DFT results

crystal; space group; system; method; remark; result
LaYMn4Si4; P4/mmm; Re substituting for Mn, 1 in 12; HSE06; doubtful; substitution energy 0.1 eV
marcasite-type PtBi2; -; (1 0 0) surface, 11.2 Å thick layer; vdW-DF-cx; -; density of states within about 0.2 eV of the Fermi level 0.420 states/eV per atom
cubic ordered AgTa0.75Nb0.25O3; Im-3m, No. 229; -; HSE06; doubtful: the cell and its end members may not have kept one structure; energy of mixing from AgTaO3 and AgNbO3 in the Pm-3m structure 0.265 meV/atom
enargite-type Cu3PSe4; -; Si substitutional on P (Si_P), substitution level 1/4; r²SCAN; -; "lattice constant a 7.657 Å; lattice constant b 6.675 Å; lattice constant c 6.393 Å; mean distance from the doped site to its 4 nearest neighbours 2.297 Å; change in volume per atom 0.123 %"